DFT results

formula  case  functional  remark  result
amorphous Si2N2O surface model with NH2, OH and NH groups at respective areal densities of 1.7, 3.4 and 3.4 nm⁻²  reaction O-H* + RuO4 → O-RuO3(OH)*, 1.18 nm² supercell  HSE06-D3(BJ)//r2SCAN+rVV10  r2SCAN+rVV10 missed its lab check on barriers; its edge-sharing tetrahedra may be unusually reactive; its electronic state is in doubt; one patch of a glass that a learned potential made; the slab has a lower form  ETS relative to the separated reactants 0.82 eV
gaseous Rh(acac)2  name: bis(acetylacetonato)rhodium  ωB97M-V//ωB97X-D3(BJ)  not checked against measurements; a ground state's spin is unsure  ionization energy (adiabatic) 7.52 eV